DFT results

| Compound | Case | Functional | Remark | Result |
|---|---|---|---|---|
| the aqueous equilibrium [Co(H2O)6]²⁺ + C3H3N2⁻ ⇌ [Co(C3H4N2)(OH)(H2O)4]⁺ + H2O | ligand, in any protonation state: imidazole | ωB97M-V/C-PCM//B3LYP-D4 with no outer waters | the same calculation in ωB97M-V/SMD missed its lab check | common logarithm of the equilibrium binding constant at 25 °C 14.1 |
| dissociation of adsorbed C₂H₆ into 2 adsorbed CH₃ on the Si-terminated tetragonal MoSi₂(112) surface | - | RPBE//rev-vdW-DF2 | the reactant is unbound in this method, so this means little | activation energy from the adsorbed reactant 2.07 eV |
| one Ag atom on unsupported monolayer h-BN with a four-atom pore (one N and its three neighbours missing) | - | RPBE on r2SCAN+rVV10 geometries | the same calculation in r2SCAN+rVV10 missed its lab check | E_ads at the most favorable site, referenced to the isolated atom, positive for binding 2.10 eV; transition-state energy for penetration relative to the free atom -2.06 eV; relative energy of the deepest site (zero: adatom on pristine sheet) -2.33 eV; energy of the penetration transition state referenced to the adatom on the pristine sheet -2.28 eV |
| Si(OSiH₃)₂(OH)–CH₃ + F⁻(aq) (Si–C cleavage, low-k OSG cluster model) | with 3 extra explicit water molecules and 1 M etchant, via an associative route | PBE0-D3(BJ)/SMD//B3LYP-D4 | this method missed its lab check | free energy of the pre-reaction complex with respect to the isolated reactants at 25 °C 26.8 kJ/mol; ΔG‡(TS1) vs. separated reactants (Si–F formation, 25 °C) 64.9 kJ/mol; ΔGIM relative to the sum of the isolated reactants (adduct intermediate, T = 25 °C) 53.2 kJ/mol; Gibbs free energy of TS2 (Si–C bond cleavage with H transfer) relative to the separated reactants at 25 °C 170.6 kJ/mol; ΔGPC relative to isolated reactants (T = 25 °C) -51.3 kJ/mol |
| clean (111) facet of Cu | reaction [C2F3O2]* + HfCl4 → Cl* + [C2F3O2]HfCl3* at a full inhibitor layer of CF3COOH (bound by CF3COOH → C2O2F3* + ½ H2; 6.1 per nm²), 10 Pa gas pressure, 1.48 nm² cell | transition-state theory on rev-vdW-DF2//r2SCAN+rVV10 | not checked against measurements; from a constrained structure, not a true saddle; the top may be a constrained point on the way into the layer; with estimated vibrations | Arrhenius activation energy at 250 °C, relative to the adsorbed state 1.89 eV; log10(k/s⁻¹) from the adsorbed state at 250 °C -5.1; log10 of the reaction probability at 250 °C -19.9 |
| low-density amorphous InGaZnO₄ (4.75 g/cm³) | 24 Zn atoms, quenched structure 6, no defects | r2SCAN | not checked against measurements; a learned potential made the glass | mean Zn 1s core-level binding-energy shift in the initial-state approximation for the 4 sites bonded to 3 O, with respect to the mean of all Zn sites 0.79 eV; mean Zn 1s core-level binding-energy shift in the initial-state approximation for the 18 sites bonded to 4 O, with respect to the mean of all Zn sites -0.18 eV |
| ferroelectric o-phase (Pca21) Hf₀.₅Zr₀.₅O₂ (001) layer between two grounded W (110) contacts | 8 cation planes thick, ordered alloy, bcc W strained to fit the film, abrupt single-domain model, polarization counted from cubic fluorite, with 1/2 O removed for each outermost cation at its top interface, polarized toward the top interface | LDA on r2SCAN+rVV10 geometries | not checked against measurements | shift in the top-electrode electron injection barrier, referenced to the stoichiometric interface -0.75 eV |
| a 2-atom Mn cluster on bare GaN(10-10) | unreacted with the surface | r2SCAN+rVV10 | this method missed its lab check | energy of the heaped or upright form less the flat-lying form 1.77 eV |